Simulation summary

| compound | symmetry | system | functional | remark | result |
|---|---|---|---|---|---|
| Fr₂CuCl₅ | P4/mmm | - | HSE06 | - | DOS near EF (about ±0.2 eV) 0.312 states/eV per atom; spin polarization near the Fermi level 65.27 %; maximum atom-resolved spin moment 0.556 μ_B |
| W2CoCu | Pmm2 | on the lattice of W2CoPt | PBEsol | - | DOS near EF (about ±0.2 eV) 0.833 states/eV per atom; Fermi-surface average of vF 3.201 10⁵ m/s; direction-averaged ωp 4.573 eV; ρ × λ (directional average) 9.089 10⁻¹⁶ Ω m² |
| LaZnGe | Imma | - | HISS | - | DOS near EF (about ±0.2 eV) 0.449 states/eV per atom |
| VWTi₂Si₄ | Pmm2 | - | MS-PBEl | - | DOS near EF (about ±0.2 eV) 0.534 states/eV per atom |
| Ca₂CuB | R3m | - | HISS+SOC | - | DOS near EF (about ±0.2 eV) 0.513 states/eV per atom |
| BaAu2B2 | I4/mmm | on the lattice of BaRh2B2 | PBEsol | - | DOS near EF (about ±0.2 eV) 0.389 states/eV per atom; direction-averaged ωp 5.763 eV; ab-plane unscreened plasma frequency 6.465 eV; c-axis unscreened plasma energy 4.006 eV; ρ × λ (directional average) 11.65 10⁻¹⁶ Ω m²; (ρλ)_ab 9.284 10⁻¹⁶ Ω m² |
| MgFeF₆ | R-3 | - | PBEsol+U | - | DOS near EF (about ±0.2 eV) 0.630 states/eV per atom; spin polarization near the Fermi level 100 %; maximum atom-resolved spin moment 3.823 μ_B |
| BaIrF₆ | R-3m | under biaxial strain of +0.75% in the (11-20) plane | AM05+SOC | doubtful: the run may have ended in a false, metastable or unconverged electronic or spin state | DOS near EF (about ±0.2 eV) 0.703 states/eV per atom; maximum atom-resolved spin moment 0.006 μ_B |
| CoPdNi₄ | Cmmm | under biaxial strain of +2.25% in the (001) plane | PBEsol | - | DOS near EF (about ±0.2 eV) 1.407 states/eV per atom; spin polarization near the Fermi level -78.87 %; maximum atom-resolved spin moment 1.880 μ_B; E_strained − E_unstrained 9.041 meV/atom; mean biaxial stress (tension positive) 5.395 GPa |
| MoNi₂Cu | P4/mmm | constrained to the MoPt₂Cu lattice | HSE06 | - | DOS near EF (about ±0.2 eV) 0.455 states/eV per atom |
| SrAgCuGe2 | I-4m2 | - | revTPSS | - | DOS near EF (about ±0.2 eV) 0.304 states/eV per atom |
| Co₄HfNbSi₄ | Cmmm | - | optB86b-vdW | - | DOS near EF (about ±0.2 eV) 0.484 states/eV per atom |
| LaAgCuIn₃ | P-6m2 | - | LAK | - | DOS near EF (about ±0.2 eV) 0.302 states/eV per atom |
| CuAuAgIn | P4₂/mmc | - | r2SCAN+SOC | - | DOS near EF (about ±0.2 eV) 0.277 states/eV per atom |
| Ti₂Cr | Cmcm | +2.4% strain along the [010] axis, no transverse cell relaxation | LDA | - | DOS near EF (about ±0.2 eV) 1.519 states/eV per atom |
| Pd₄Se | P-42₁c | uniaxial [001] strain of +3.6% | r2SCAN | - | DOS near EF (about ±0.2 eV) 0.465 states/eV per atom; E_strained − E_unstrained 4.276 meV/atom; σ_uniaxial (tensile > 0) 2.200 GPa |
| HfSnSe₄ | P2/m | constrained to the HfTiSe₄ lattice | r2SCAN+D3(BJ) | - | DOS near EF (about ±0.2 eV) 0.137 states/eV per atom |
| hexagonal Ni₃In | - | uniaxial [1-100] strain of -0.8% | r2SCAN+rVV10 | - | DOS near EF (about ±0.2 eV) 0.843 states/eV per atom; spin polarization near the Fermi level -61.26 %; maximum atom-resolved spin moment 0.330 μ_B; E_strained − E_unstrained 0.447 meV/atom; σ_uniaxial (tensile > 0) -1.420 GPa |
| BaSrCd₂Zn₂ | P-3m1 | - | r2SCAN | doubtful | DOS near EF (about ±0.2 eV) 0.808 states/eV per atom |
| Ru₂PtNi | Cmmm | under biaxial strain of +1.6% in the (100) plane | PBEsol | - | DOS near EF (about ±0.2 eV) 1.526 states/eV per atom; Fermi-surface average of vF 3.450 10⁵ m/s; direction-averaged ωp 7.410 eV; ρ × λ (directional average) 4.224 10⁻¹⁶ Ω m²; E_strained − E_unstrained 9.792 meV/atom; mean biaxial stress (tension positive) 7.234 GPa |
| ZrTaIr₆ | P4/mmm | - | MN15-L | - | DOS near EF (about ±0.2 eV) 0.423 states/eV per atom |
| AlScZr₂ | P4mm | - | MS0 | - | DOS near EF (about ±0.2 eV) 0.856 states/eV per atom; Fermi-surface average of vF 2.965 10⁵ m/s |
| TiRu₂P₂ | I4/mmm | - | PBEsol | - | DOS near EF (about ±0.2 eV) 0.525 states/eV per atom; modulus of rigidity (Hill average) 72.64 GPa; VRH Young's modulus 196.9 GPa; elastic modulus C11 376.8 GPa; elastic modulus C12 148.5 GPa; elastic modulus C13 149.0 GPa |
| TiZnBi | I4/mmm | strained +3.6% in shear between [110] and [001] | PBEsol | - | DOS near EF (about ±0.2 eV) 0.651 states/eV per atom; E_strained − E_unstrained 3.457 meV/atom; stress in shear 1.552 GPa |
| WZnAl₂ | I-4m2 | under biaxial strain of +2% in the (001) plane | WC+SOC | - | DOS near EF (about ±0.2 eV) 0.135 states/eV per atom |
| Mn₂CoIn | F-43m | under biaxial strain of -1.5% in the (111) plane | r2SCAN+rVV10 | not the ground state | DOS near EF (about ±0.2 eV) 0.606 states/eV per atom; Fermi-surface average of vF 3.634 10⁵ m/s; spin polarization near the Fermi level -33.10 %; maximum atom-resolved spin moment 3.740 μ_B; E_strained − E_unstrained 4.232 meV/atom; mean biaxial stress (tension positive) -3.618 GPa |
| TiNb2N | P4/nmm | - | r2SCAN+SOC | - | DOS near EF (about ±0.2 eV) 0.696 states/eV per atom |
| RuPdZn2 | P4/mmm | - | WC | - | DOS near EF (about ±0.2 eV) 0.890 states/eV per atom; Fermi-surface average of vF 3.347 10⁵ m/s |
| Ag₄CuAl₅ | P-6m2 | - | LDA (VWN) | - | DOS near EF (about ±0.2 eV) 0.238 states/eV per atom |
| ZrNbN₂ | P4/mmm | strained +2.25% in shear between [110] and [001] | r2SCAN | - | DOS near EF (about ±0.2 eV) 0.443 states/eV per atom; Fermi-surface average of vF 8.345 10⁵ m/s; E_strained − E_unstrained 1.806 meV/atom; stress in shear 2.386 GPa |
| NbS | P-6m2 | - | WC+SOC | - | DOS near EF (about ±0.2 eV) 0.636 states/eV per atom; Fermi-surface average of vF 5.549 10⁵ m/s |
| Hf₂NbC₃ | P-3m1 | +1.6% strain along the [0001] axis, no transverse cell relaxation | PBEsol | - | DOS near EF (about ±0.2 eV) 0.270 states/eV per atom; E_strained − E_unstrained 4.930 meV/atom; σ_uniaxial (tensile > 0) 8.054 GPa |